- outward diffusive transport of O at the mixed Ni–Si termination of NiSi(111), axes b < a < c, the most weakly bound atom of an adsorbed layer of 5.2 O atoms/nm² (4 per cell), with the others left on the surface, from its most stable site up to 2.15 Å deep to that on the surface: rev-vdW-DF2 (remark: not checked against measurements; the layer reconstructs the surface, and other reconstructions may be lower; rough, as the saddle is mainly a motion of other atoms; the saddle leads to a state with a displaced host atom) ΔZPE‡ -0.04 eV, frequency prefactor evaluated at 300 °C 1.2e+13 s⁻¹